First-principles data

formula; system; theory; remark; result
bare molybdenum(110); "MoCl5 adsorbed on a full inhibitor layer of 1-hexyne (bound by BuCCH → C6H9* + ½ H2; 5.9 per nm²), less one molecule per cell,, 1.54 nm² cell"; transition-state theory on rev-vdW-DF2//r2SCAN+rVV10; "not checked against measurements; it binds more strongly between the inhibitors; the adsorbed precursor is ionized, so this holds only at about one per cell; with estimated vibrations"; "kB T² d ln k_des/dT for molecular desorption at 400 °C 0.91 eV; log10[k_des,mol (s⁻¹)] at 250 °C 8.0; log10[k_des,mol (s⁻¹)] at 400 °C 10.0; log10[k_des,mol (s⁻¹)] at 550 °C 11.2"
reaction Al(EtCp)(CH3)* → Al(EtCp)* + CH3* on Al/Ni-terminated NiAl(110); -; harmonic transition-state theory on optB88-vdW//rev-vdW-DF2; the same calculation in rev-vdW-DF2 missed its lab check on barriers; "decadic logarithm of the forward rate coefficient in s⁻¹ at 200 °C 8.3; decadic logarithm of the forward rate coefficient in s⁻¹ at 300 °C 9.0; decadic logarithm of the forward rate coefficient in s⁻¹ at 400 °C 9.4; log10 of the reverse rate constant in s⁻¹ at 300 °C, per site at unit coverages 10.6"